Computed values

According to HSE06, CoRuIr in Cmcm has a theoretical bandgap of 0.00 eV.
At the r2SCAN level, TiNi₂Al₅ in I4/mmm shows a theoretical bandgap of 0.00 eV.
At the r2SCAN+U level, BaPuTiO6 in P-31c shows a theoretical bandgap of 1.16 eV.
According to HSE06, SrZnF₄ in P2₁/c has a theoretical bandgap of 7.15 eV.
According to HSE06, Fr₂KAmF₆ in Fm3̄m has a theoretical bandgap of 3.69 eV.
According to HSE06, Ge7F16 in Cc has a theoretical bandgap of 5.79 eV.
According to r2SCAN, La₈NiAl₂ in C2/m has a theoretical bandgap of 0.00 eV.
At the HSE06 level, V₇(PO₄)₆ in P1̄ shows a theoretical bandgap of 1.29 eV.
At the HSE06 level, PtCrSbO₆ in P4₂nm shows a theoretical bandgap of 2.90 eV.
At the r2SCAN level, Y₂Rh₄Ga₃ in Cmce shows a theoretical bandgap of 0.00 eV.
At the HSE06 level, PrPdSb in P63/mmc (remark: 4f levels left out) shows a theoretical bandgap of 0.00 eV.
According to r2SCAN+rVV10, Rb₂KAg₃Bi₂ in R3̄m has a theoretical bandgap of 1.30 eV.
At the HSE06 level, HfZr₄N₆ in Cmcm shows a theoretical bandgap of 0.00 eV.
At the r2SCAN level, La₁₂Fe₆Sb in Im3̄ shows a theoretical bandgap of 0.00 eV.
At the HSE06 level, Zr₃NbSe₈ in R3̄m shows a theoretical bandgap of 0.00 eV.
At the r2SCAN+rVV10 level, cesium tetrabromomercurate (Cs₂HgBr₄) in P2₁/c shows a theoretical bandgap of 2.91 eV.